With DD-RSH-CAM, we obtain for Fe at an interstitial site (Fe(i)) in hexagonal gallium nitride (remark: a lower state may be missing; a further charge may be stable; this method missed its lab check) a max. stable charge state q of 3 e and a minimum stable charge state of 0.00 e.
With hybrid DFT (HSE06), we obtain for N on S's site beside a vacancy of S in the same plane in free-standing monolayer 2H-MoS2 an upper limit of the stable charge-state range of 0.00 e and a lowest stable charge state of -1 e.